According to r2SCAN meta-GGA, yttrium ruthenium silicide (YRu₄Si₂) (P4₂/mnm) has a mean Bader charge (Y) of 1.74 e, a mean Bader charge (Ru) of -0.51 e and a mean Bader charge (Si) of 0.15 e.
At the r²SCAN+U+rVV10 level, potassium bismuth vanadium chloride (KBiVCl₆) (P3̄1c) shows a mean Bader charge (K) of 0.87 e, a mean Bader charge (Bi) of 1.77 e, a mean Bader charge (V) of 1.45 e and a mean Bader charge (Cl) of -0.68 e.
At the r2SCAN meta-GGA level, lanthanum niobium oxide (La₈Nb₇O₂₂) (Ccc2) shows a mean Bader charge (La) of 2.06 e, a mean Bader charge (Nb) of 1.81 e and a mean Bader charge (O) of -1.32 e.
According to r2SCAN meta-GGA, Ba₄AuIn₂ intermetallic (I4/mmm) has a mean Bader charge (Ba) of 1.05 e, a mean Bader charge (Au) of -1.56 e and a mean Bader charge (In) of -1.32 e.
At the r2SCAN meta-GGA level, cobalt nickel palladium nitride (CoNi₂PdN) (P4/mmm) shows a mean Bader charge (Co) of 0.74 e, a mean Bader charge (Ni) of 0.50 e, a mean Bader charge (Pd) of -0.44 e and a mean Bader charge (N) of -1.30 e.
At the r2SCAN meta-GGA level, ScFeAl intermetallic (Amm2) shows a mean Bader charge (Sc) of 1.44 e, a mean Bader charge (Fe) of -1.25 e and a mean Bader charge (Al) of -0.19 e.
At the r2SCAN meta-GGA level, Ag₂AsLiS₄ (I4̄2m) shows a mean Bader charge (Li) of 0.90 e, a mean Bader charge (Ag) of 0.44 e, a mean Bader charge (As) of 1.19 e and a mean Bader charge (S) of -0.74 e.
At the r²SCAN+U level, actinium molybdenum oxide (AcMoO₄) (I4₁/a) shows a mean Bader charge (Ac) of 2.38 e, a mean Bader charge (Mo) of 2.52 e and a mean Bader charge (O) of -1.23 e.